Computed values

[HISS] baddeleyite-type HfO2, N on the O site (N_O), 3-fold Hf-coordinated O site, mean distance 2.08 Å, total magnetic moment 1 μB for q = +4 and 0 μB for q = +3, metastable configuration for q = +4 (remark: it has rearranged away from the named sites; one charge is never the lowest (negative U); the host also self-traps holes; such barriers missed their lab check, and real ones can be far lower): classical capture barrier from the configuration-coordinate curves (hole capture at charge +3) = 0.01 eV, Marcus capture barrier (hole capture at charge +3) = 0.01 eV